{"formula": "pyrite TiO2", "xc": "PBE", "conduction-band effective mass [m0]": 0.81, "observed": "TiO2 (anatase, I41/amd): electron mass 1 m_e (approximate)"}
{"formula": "Al2Ga2InSbAs4", "sg": "Cm", "xc": "PBE", "remark": "doubtful: the gap is so narrow that the bands may be inverted", "conduction-band effective mass [m0]": 0.03}